Simulation summary

With r2SCAN ΔSCF, we obtain for Sb_Si in sinoite (Si2N2O) (charge -1, atom: O with 1 Si at 1.63 Å and 1 Sb at 2.07 Å, 2.1 Å from the defect) (remark: such values missed their lab check) an E_B(O 1s) − E_B(O 1s, perfect crystal) of -2.81 eV, an O 1s BE shift due to initial-state effects, relative to the perfect lattice of -1.91 eV and a screening contribution to the O 1s binding-energy shift with respect to the pristine crystal of -0.90 eV.

Calculations on the gas-phase reaction BCl2I → BCl2 + I with PBE0-D3(BJ) (remark: not checked against measurements) yield a bond dissociation enthalpy, ΔH_298 of 326.4 kJ mol⁻¹ and a reaction entropy at a temperature of 298 K and a pressure of 1 bar of 132 J/(mol K).

With r2SCAN, we obtain for L10 PdZn [P4/mmm] (remark: not checked against measurements) a contribution of open sheets to the total Fermi surface area of 52 %, a relative Fermi surface area of closed hole-like pockets of 46 % and a closed electron pocket share of the Fermi surface area of 2 %.

Calculations on the etch step (*NH)3SiF + HF(g) + H2O(g) → (*NH)2SiF2 + *NH2 + H2O(g) (HF breaking the Si-N back bond, with H2O as the proton's relay; NH in place of three of the site's O neighbours) on OH-terminated α-cristobalite SiO2(101) (4.9 single silanols/nm²) (surface area of 1.63 nm² per cell) with RPBE//r2SCAN+rVV10 (remark: not checked against measurements) yield a combined adsorption energy of the two reactant molecules before reaction (negative = exothermic) of -0.70 eV, an energy of reaction at the most favorable site found, from isolated reactants to desorbed products of -0.31 eV and a reaction energy from the separated reactants to the adsorbed products, before desorption of -0.38 eV.